* Si vacancy with added 2 H near the interface of SiO2 on the polar faces of 4H-SiC, Si-face (0001) 4H-SiC under study at interface 1 with SiO₂, defect depth 3.2 Å in the 4H-SiC: HSE06 hybrid DFT (remark: one site in one model; the defect moves or rebonds away from this site; not checked against measurements) binding energy (positive if bound) relative to 2 separate atoms of interstitial H 7.0 Å into the 4H-SiC (Fermi level at mid-gap of 4H-SiC) 7.58 eV